Simulation summary

According to r²SCAN, substitutional bismuth in cubic diamond (C) (neutral charge state with 1 unpaired electron) has a d(Bi–C) to the closest C atom of 1.97 Å, a k_stretch(Bi–C) for the nearest C of 31.8 eV/Å², a 2nd to 4th shortest Bi–C interatomic distance of 1.98 Å and a Bi–C stretching force constant for the 2nd to 4th nearest C atoms of 29.4 eV/Å².